DFT results

| Formula | Space group | Functional | Remark | Theoretical VBM–CBM gap [eV] |
|---|---|---|---|---|
| VP2O6 | C2/c | HSE | - | 4.14 |
| Y17Ga6CmO36 | Cm | HSE | - | 4.69 |
| NbCrCoNiO6 | Pna21 | HSE | - | 3.22 |
| Chevrel-phase Mo3MgSe4 | P-1 | HSE | - | 1.68 |
| As2Te2S | R-3m | an optimally tuned hybrid with spin-orbit coupling | - | 0.67 |
| W3K8S7 | R-3 | HSE | - | 0.75 |
| Pr2Br5 | P21/m | HSE | 4f levels left out | 0.92 |
| Ni3Pd2Si5 | P21/c | r²SCAN | - | 0.00 |